Computed values

When a neutral Pd vacancy (V_Pd) (site 2 of 4) in Nb₂Pd₉Sb (No. 123) (pure-element reservoirs, 24-atom supercell) is calculated with r²SCAN, the formation energy is 2.3 eV. We ran rSCAN on a neutral Hf vacancy (site 1 of 2) in HfAs (R3m) (28-atom cell, Hf-rich) (remark: doubtful: it includes the strain energy of another functional's geometry) and found that its formation energy is 2.4 eV. We ran MACE-MPA-0 (machine-learned potential) on a neutral La-on-Sr antisite (La_Sr) (site 2 of 2) in LaNaS₄Sr₂ (No. 10) (pure-element reservoirs, 32-atom supercell) and found that its formation energy is -0.5 eV. We ran r²SCAN on a neutral Ni vacancy (V_Ni) in Al₃NiRh₂ (No. 123) (pure-element reservoirs, 24-atom supercell) and found that its formation energy is 1.2 eV.